Computed values

crystal; symmetry; system; theory; result
TaCoP; Pnma; (001) surface, ending in Ta over P; r2SCAN; site-projected magnetic moment of the outermost Co atoms 0.91 Bohr magnetons
Pt3Ni; No. 194; (10-11) slab, outermost layer NiPt, subsurface 2 Pt; r2SCAN; site-projected magnetic moment of the outermost Ni atoms 1.15 Bohr magnetons